Calculated properties

compound; space group; functional; net spin moment (with spin-orbit coupling) [μB per formula unit]
Au2 Ba5 Sr3; #72; DFT (r2SCAN); 0.06